DFT results

Sc9Al3O2 (P-3m1), Co incorporated on the Al sublattice (site 1 of 2), 16.7% Co-doped
functional: PBEsol
a-axis lattice constant: 6.157 Å
unit cell dimension c: 7.486 Å
mean distance between the dopant and its 12 nearest neighbours: 3.017 Å
per-atom volume change ΔV/V_0: -1.218 %

NiPdCu4Zn6 (I4/mmm)
functional: PBEsol
V/N: 12 Å³ per atom

Mg5ZnGa6 (Immm), In incorporated on the Mg sublattice (site 1 of 3), 1 out of 15
functional: SevenNet-l3i5 (machine-learned potential)
energy of substitution: 0.4 eV

(0001) Fe3Si surface (P6_3/mmc), 8.1 Å thick film
functional: HSEsol
remark: doubtful: it includes the strain energy of another functional's geometry
E_surf: 1.9 J m-2

(100) Pd4Ge surface (Cmmm), 8.0 Å thick film
functional: PBEsol
E_surf: 1.5 J m-2

KNa2NiO2 (I4/mmm), Mn incorporated on the Ni sublattice, 1 out of 5
functional: optB88-vdW
electronic density of states near the Fermi level (within about 0.4 eV): 0.391 states/eV per atom
spin polarization around the Fermi energy: -93.14 %
net μ_spin per cell: 7.998 Bohr magnetons
largest on-site spin moment: 3.678 Bohr magnetons

PdRh2Se4 (Fd-3m), Ru substituting for Rh, 25% Ru
functional: MS-PBEl
electronic density of states near the Fermi level (within about 0.4 eV): 0.576 states/eV per atom

(10-10) La2Cu3Al surface (P6_3/mmc), 9.6 Å thick film
functional: HSE06
theoretical E_g: 0.0 eV

VMo4 (C2/m), (010) surface, 4.4 Å film
functional: HSE06
remark: doubtful: it includes the strain energy of another functional's geometry
E_surf: 3.2 J m-2

ZrAuAl (F-43m)
functional: MACE-MPA-0 (machine-learned potential)
longitudinal wave speed c_L in a polycrystal: 4.512 km/s
polycrystalline shear wave velocity: 2.378 km/s
elastic-constant Debye temperature T_D: 285.8 K

Ti3MoC3N (Cm)
functional: HSE06
theoretical E_g: 0.0 eV

BaCoGa6 (P4/mmm), Zn incorporated on the Ga sublattice (next to 5 Ga), 4.17% Zn-doped
functional: r2SCAN
a-axis lattice constant: 4.308 Å
unit cell dimension c: 8.210 Å
mean distance between the dopant and its 5 nearest neighbours: 2.613 Å
per-atom volume change ΔV/V_0: -0.230 %

BaY2O4 (Fd-3m)
functional: r2SCAN
formation enthalpy: -3.6 eV per atom

B8 AlP, In incorporated on the Al sublattice, 1 out of 18
functional: vdW-DF3-opt1
electronic density of states near the Fermi level (within about 0.4 eV): 0.200 states/eV per atom

Cu2CdGeS3Se (Cm)
functional: LDA
remark: doubtful: it includes the strain energy of another functional's geometry
formation enthalpy: -0.5 eV per atom

Mo5Ir4Rh (P4/mmm), W incorporated on the Mo sublattice (site 2 of 3), 20% W-doped
functional: vdW-DF3-opt1
electronic density of states near the Fermi level (within about 0.4 eV): 0.618 states/eV per atom